Calculated properties

According to PBEsol, InPtZrLi [P4/nmm] has a volume of 18.0 Å³/atom.

According to GFN1-xTB (tight binding), W3Se3S2Te [Cm] (+6.75% shear strain between [100] and [010]) (remark: doubtful: it relaxed to a cell whose proportions differ from the given one's by over 8%) has a hole mass (harmonic mean over directions) of 0.546 m_e, an energy relative to the unstrained cell of 21.87 meV/atom and a shear stress of 5.745 GPa.

According to HSE06, beryllium peroxide [Pa-3] has a calculated smallest direct gap of 7.093 eV.

According to PBEsol, HgZn2S3 [P1] has a hole mass (harmonic mean over directions) of 0.550 m_e.

At the r²SCAN level, AlCuTi2 [Pmmm] shows a volume of 15.0 Å³/atom.

At the r²SCAN level, NiCo [R-3m] shows a formation energy of 0.00 eV/atom.

According to SCAN, FeRh2Al3 [P4/mmm] has a density of states within about 0.2 eV of the Fermi level of 0.297 states/eV per atom.

According to r²SCAN, Al9NiRu2Ti4 [P4mm] (under uniaxial strain of +2% in the [001] direction) has a volume of 14.8 Å³/atom.